tetragonal Sc2InAl2N5 (I4/mmm), +2% uniaxial strain along [001]; DFT (PBEsol) (remark: doubtful); harmonic average of the effective mass of holes over crystal directions: 0.446 m_e
rhombohedral CuScF4 (R-3m); DFT (PBE) (remark: doubtful); harmonic average of the effective mass of holes over crystal directions: 6.019 m_e
hexagonal Ga2AlN3 (P63mc), -3% biaxial strain in the (10-10) plane; DFT (PBEsol); harmonic average of the effective mass of holes over crystal directions: 0.608 m_e; strain energy Es: 25.54 meV atom⁻¹; mean in-plane stress σ∥ (positive = tensile): -12.48 GPa
Hf3SnO8 (Amm2); DFT (PBEsol); harmonic average of the effective mass of holes over crystal directions: 1.462 m_e
monoclinic In3GaAl2N6 (Cm), -2.4% biaxial strain in the (001) plane; DFT (PBEsol); harmonic average of the effective mass of holes over crystal directions: 0.374 m_e; strain energy Es: 13.38 meV atom⁻¹; mean in-plane stress σ∥ (positive = tensile): -6.959 GPa
Sc2InN3 (P-3m1); DFT (PBE); harmonic average of the effective mass of holes over crystal directions: 0.415 m_e
cubic perovskite PbSnO3 (Pm-3m), at 9 GPa; DFT (PBE) (remark: doubtful); harmonic average of the effective mass of holes over crystal directions: 1.412 m_e
cubic perovskite cesium germanium triiodide; TPSS; harmonic average of the effective mass of holes over crystal directions: 0.067 m_e
rhombohedral Mg2TiGeO6 (R3), +0.8% uniaxial strain along [0001]; DFT-LDA; harmonic average of the effective mass of holes over crystal directions: 1.484 m_e
rhombohedral lithium metavanadate (LiVO3) (R-3); vdW-DF-cx; harmonic average of the effective mass of holes over crystal directions: 1.869 m_e
Al4AsSb3 (P-43m); r2SCAN meta-GGA; harmonic average of the effective mass of holes over crystal directions: 0.208 m_e; modulus of rigidity (Hill average): 35.01 GPa; VRH Young's modulus: 87.85 GPa; C11: 92.34 GPa; C12: 43.36 GPa
monoclinic BaPO3 (P21/c); DFT (PBEsol); harmonic average of the effective mass of holes over crystal directions: 2.979 m_e
MoSSe, 2D form; DFT (PBEsol); harmonic average of the effective mass of holes over crystal directions: 0.653 m_e
KMgScN2 (P-4m2); PBE+rVV10L; harmonic average of the effective mass of holes over crystal directions: 1.632 m_e; modulus of rigidity (Hill average): 21.97 GPa; VRH Young's modulus: 57.19 GPa; C11: 124.6 GPa; C12: 57.11 GPa
orthorhombic MgHgZnTe3 (Imm2); DFT-LDA; harmonic average of the effective mass of holes over crystal directions: 0.152 m_e
tetragonal Ba3ZrSn2O9 (P4/mmm), -1.2% biaxial strain in the (001) plane; DFT (PBE); harmonic average of the effective mass of holes over crystal directions: 1.772 m_e; strain energy Es: 4.360 meV atom⁻¹; mean in-plane stress σ∥ (positive = tensile): -3.768 GPa
rhombohedral copper indium oxide (CuInO2) (R-3m), on the lattice of CuRhO2; GLLB-SC (remark: doubtful); harmonic average of the effective mass of holes over crystal directions: 2.293 m_e
Ga2AlP2Sb (I-4m2); PBE+D3; harmonic average of the effective mass of holes over crystal directions: 0.146 m_e
α-Cs3Sb2Cl9 (P321); BLYP; harmonic average of the effective mass of holes over crystal directions: 1.033 m_e
tetragonal RbScTi2O6 (I-42m); DFT (PBE); harmonic average of the effective mass of holes over crystal directions: 1.091 m_e
Zr3Ge3N8 (C2), +1% biaxial strain in the (100) plane, other dimensions held; r2SCAN meta-GGA; harmonic average of the effective mass of holes over crystal directions: 1.051 m_e; strain energy Es: 2.153 meV atom⁻¹; mean in-plane stress σ∥ (positive = tensile): 3.080 GPa
tetragonal WMoO6 (P4cc); DFT (PBEsol) (remark: doubtful); harmonic average of the effective mass of holes over crystal directions: 1.925 m_e
Ca3AsI3 (Pm-3m); DFT-LDA; harmonic average of the effective mass of holes over crystal directions: 0.286 m_e; modulus of rigidity (Hill average): 23.28 GPa; VRH Young's modulus: 57.78 GPa; C11: 89.16 GPa; C12: 11.16 GPa
SnGeSi2O8 (Cmm2), +1.6% biaxial strain in the (100) plane; DFT (PBEsol); harmonic average of the effective mass of holes over crystal directions: 1.412 m_e; strain energy Es: 8.762 meV atom⁻¹; mean in-plane stress σ∥ (positive = tensile): 9.481 GPa
tetragonal MgSnO2 (P4/nmm); DFT-LDA; harmonic average of the effective mass of holes over crystal directions: 1.072 m_e
cubic mercuric sulfate (HgSO4) (F-43m); r2SCAN meta-GGA (remark: doubtful); harmonic average of the effective mass of holes over crystal directions: 7.090 m_e
tetragonal BaSrZr2O6 (P4/mmm), +6.75% shear strain between [100] and [001]; DFT-LDA (remark: doubtful); harmonic average of the effective mass of holes over crystal directions: 1.186 m_e
hexagonal tin dioxide (SnO2) (P6222); RPBE (remark: doubtful); harmonic average of the effective mass of holes over crystal directions: 6.589 m_e
rhombohedral CdZn4S4Se (R3m), +1.5% biaxial strain in the (0001) plane; DFT (PBE); harmonic average of the effective mass of holes over crystal directions: 0.342 m_e
WMo3S6Se2 (Pm); PBE+D3(BJ); harmonic average of the effective mass of holes over crystal directions: 0.755 m_e
orthorhombic Pb2AsTaO6 (Amm2); DFT (PBEsol); harmonic average of the effective mass of holes over crystal directions: 0.343 m_e
MgZnCl4 (I41/amd); DFT (PBE) (remark: doubtful); harmonic average of the effective mass of holes over crystal directions: 1.154 m_e